Calculated properties

Within r2SCAN with HSE06 band edges, Mg on Cu's site in CuZn2InSe4 (space group I-42m) is found to have a charge-state transition level (1+/0) referenced to the VBM of 1.42 eV and a donor ionization energy (1+/0) of 0.01 eV.